compound  system  functional  remark  result
gaseous Co(CO)  name: carbonylcobalt  G0W0@ωB97X-D3(BJ)//ωB97X-D3(BJ)  not checked against measurements; spin-contaminated  EB of occupied level 1 (numbered from the HOMO, degenerate levels grouped) 6.6 eV; EB of occupied level 2 (numbered from the HOMO, degenerate levels grouped) 7.9 eV; EB of occupied level 3 (numbered from the HOMO, degenerate levels grouped) 7.9 eV; EB of occupied level 4 (numbered from the HOMO, degenerate levels grouped) 8.3 eV; EB of occupied level 5 (numbered from the HOMO, degenerate levels grouped) 8.9 eV; EB of occupied level 6 (numbered from the HOMO, degenerate levels grouped) 9.0 eV
gaseous Cu(nacnac)(PF3)  name: (N,N'-dimethyl-2,4-pentanediiminato)(trifluorophosphine)copper  G0W0@ωB97X-D3(BJ)//ωB97X-D3(BJ)  not checked against measurements  EB of occupied level 1 (numbered from the HOMO, degenerate levels grouped) 7.0 eV; EB of occupied level 2 (numbered from the HOMO, degenerate levels grouped) 8.1 eV; EB of occupied level 3 (numbered from the HOMO, degenerate levels grouped) 9.0 eV; EB of occupied level 4 (numbered from the HOMO, degenerate levels grouped) 9.2 eV; EB of occupied level 5 (numbered from the HOMO, degenerate levels grouped) 9.6 eV; EB of occupied level 6 (numbered from the HOMO, degenerate levels grouped) 10.0 eV
gaseous CHCl  name: chloromethylene  G0W0@ωB97X-D3(BJ)//ωB97X-D3(BJ)  a ground state's spin is unsure  EB of occupied level 1 (numbered from the HOMO, degenerate levels grouped) 9.8 eV; EB of occupied level 2 (numbered from the HOMO, degenerate levels grouped) 13.6 eV; EB of occupied level 3 (numbered from the HOMO, degenerate levels grouped) 13.9 eV; EB of occupied level 4 (numbered from the HOMO, degenerate levels grouped) 15.9 eV
gaseous TaHCl2  name: dichlorohydridotantalum  G0W0@ωB97X-D3(BJ)//ωB97X-D3(BJ)  not checked against measurements  EB of occupied level 1 (numbered from the HOMO, degenerate levels grouped) 7.9 eV; EB of occupied level 2 (numbered from the HOMO, degenerate levels grouped) 8.6 eV; EB of occupied level 3 (numbered from the HOMO, degenerate levels grouped) 11.4 eV; EB of occupied level 4 (numbered from the HOMO, degenerate levels grouped) 11.8 eV; EB of occupied level 5 (numbered from the HOMO, degenerate levels grouped) 12.6 eV; EB of occupied level 6 (numbered from the HOMO, degenerate levels grouped) 12.9 eV
gaseous SiCl(OH)  name: chloro(hydroxo)silicon  G0W0@ωB97X-D3(BJ)//ωB97X-D3(BJ)  -  EB of occupied level 1 (numbered from the HOMO, degenerate levels grouped) 10.2 eV; EB of occupied level 2 (numbered from the HOMO, degenerate levels grouped) 12.2 eV; EB of occupied level 3 (numbered from the HOMO, degenerate levels grouped) 13.7 eV; EB of occupied level 4 (numbered from the HOMO, degenerate levels grouped) 13.9 eV; EB of occupied level 5 (numbered from the HOMO, degenerate levels grouped) 15.9 eV; EB of occupied level 6 (numbered from the HOMO, degenerate levels grouped) 19.3 eV
gaseous SnMe(OMe)3  name: trimethoxo(methyl)tin  G0W0@ωB97X-D3(BJ)//ωB97X-D3(BJ)  -  EB of occupied level 1 (numbered from the HOMO, degenerate levels grouped) 10.3 eV
gaseous CFBr2  name: dibromofluoromethyl radical  G0W0@ωB97X-D3(BJ)//ωB97X-D3(BJ)  not checked against measurements  EB of occupied level 1 (numbered from the HOMO, degenerate levels grouped) 9.1 eV; EB of occupied level 2 (numbered from the HOMO, degenerate levels grouped) 11.1 eV; EB of occupied level 3 (numbered from the HOMO, degenerate levels grouped) 11.3 eV; EB of occupied level 4 (numbered from the HOMO, degenerate levels grouped) 11.6 eV; EB of occupied level 5 (numbered from the HOMO, degenerate levels grouped) 12.1 eV; EB of occupied level 6 (numbered from the HOMO, degenerate levels grouped) 12.4 eV
gaseous LiI  name: lithium iodide  G0W0@ωB97X-D3(BJ)//ωB97X-D3(BJ)  -  EB of occupied level 1 (numbered from the HOMO, degenerate levels grouped) 8.6 eV
gaseous Si(NCO)3  name: tris(isocyanato)silicon  G0W0@ωB97X-D3(BJ)//ωB97X-D3(BJ)  not checked against measurements  EB of occupied level 1 (numbered from the HOMO, degenerate levels grouped) 9.1 eV; EB of occupied level 2 (numbered from the HOMO, degenerate levels grouped) 11.5 eV; EB of occupied level 3 (numbered from the HOMO, degenerate levels grouped) 12.1 eV; EB of occupied level 4 (numbered from the HOMO, degenerate levels grouped) 12.4 eV; EB of occupied level 5 (numbered from the HOMO, degenerate levels grouped) 12.9 eV; EB of occupied level 6 (numbered from the HOMO, degenerate levels grouped) 13.6 eV
gaseous MoH  name: molybdenum monohydride  G0W0@ωB97X-D3(BJ)//ωB97X-D3(BJ)  not checked against measurements  EB of occupied level 1 (numbered from the HOMO, degenerate levels grouped) 7.6 eV; EB of occupied level 2 (numbered from the HOMO, degenerate levels grouped) 8.5 eV; EB of occupied level 3 (numbered from the HOMO, degenerate levels grouped) 9.9 eV; EB of occupied level 4 (numbered from the HOMO, degenerate levels grouped) 10.5 eV
gaseous AlH(nPr)  name: hydrido(propyl)aluminium  G0W0@ωB97X-D3(BJ)//ωB97X-D3(BJ)  not checked against measurements  EB of occupied level 1 (numbered from the HOMO, degenerate levels grouped) 7.5 eV; EB of occupied level 2 (numbered from the HOMO, degenerate levels grouped) 9.8 eV; EB of occupied level 3 (numbered from the HOMO, degenerate levels grouped) 10.3 eV; EB of occupied level 4 (numbered from the HOMO, degenerate levels grouped) 12.3 eV; EB of occupied level 5 (numbered from the HOMO, degenerate levels grouped) 12.3 eV; EB of occupied level 6 (numbered from the HOMO, degenerate levels grouped) 12.5 eV
gaseous GeI  name: iodogermylidyne radical  G0W0@ωB97X-D3(BJ)//ωB97X-D3(BJ)  not checked against measurements  EB of occupied level 1 (numbered from the HOMO, degenerate levels grouped) 7.3 eV; EB of occupied level 2 (numbered from the HOMO, degenerate levels grouped) 10.0 eV; EB of occupied level 3 (numbered from the HOMO, degenerate levels grouped) 10.2 eV; EB of occupied level 4 (numbered from the HOMO, degenerate levels grouped) 10.4 eV; EB of occupied level 5 (numbered from the HOMO, degenerate levels grouped) 10.5 eV; EB of occupied level 6 (numbered from the HOMO, degenerate levels grouped) 15.2 eV
gaseous MoCl5(NHtBu)  name: (tert-butylamido)pentachloromolybdenum  G0W0@ωB97X-D3(BJ)//ωB97X-D3(BJ)  not checked against measurements  EB of occupied level 1 (numbered from the HOMO, degenerate levels grouped) 10.2 eV; EB of occupied level 2 (numbered from the HOMO, degenerate levels grouped) 10.5 eV; EB of occupied level 3 (numbered from the HOMO, degenerate levels grouped) 10.7 eV; EB of occupied level 4 (numbered from the HOMO, degenerate levels grouped) 11.1 eV; EB of occupied level 5 (numbered from the HOMO, degenerate levels grouped) 11.5 eV; EB of occupied level 6 (numbered from the HOMO, degenerate levels grouped) 12.1 eV
gaseous NH3  name: ammonia  G0W0@ωB97X-D3(BJ)//ωB97X-D3(BJ)  -  EB of occupied level 1 (numbered from the HOMO, degenerate levels grouped) 10.9 eV; EB of occupied level 2 (numbered from the HOMO, degenerate levels grouped) 16.6 eV
gaseous Ir(CO)  name: carbonyliridium  G0W0@ωB97X-D3(BJ)//ωB97X-D3(BJ)  not checked against measurements  EB of occupied level 1 (numbered from the HOMO, degenerate levels grouped) 8.2 eV; EB of occupied level 2 (numbered from the HOMO, degenerate levels grouped) 8.8 eV; EB of occupied level 3 (numbered from the HOMO, degenerate levels grouped) 9.0 eV; EB of occupied level 4 (numbered from the HOMO, degenerate levels grouped) 9.2 eV; EB of occupied level 5 (numbered from the HOMO, degenerate levels grouped) 9.7 eV; EB of occupied level 6 (numbered from the HOMO, degenerate levels grouped) 10.2 eV
gaseous MoH2Cl  name: chlorodihydridomolybdenum  G0W0@ωB97X-D3(BJ)//ωB97X-D3(BJ)  not checked against measurements  EB of occupied level 1 (numbered from the HOMO, degenerate levels grouped) 9.1 eV; EB of occupied level 2 (numbered from the HOMO, degenerate levels grouped) 9.4 eV; EB of occupied level 3 (numbered from the HOMO, degenerate levels grouped) 11.3 eV; EB of occupied level 4 (numbered from the HOMO, degenerate levels grouped) 11.6 eV; EB of occupied level 5 (numbered from the HOMO, degenerate levels grouped) 11.7 eV; EB of occupied level 6 (numbered from the HOMO, degenerate levels grouped) 11.9 eV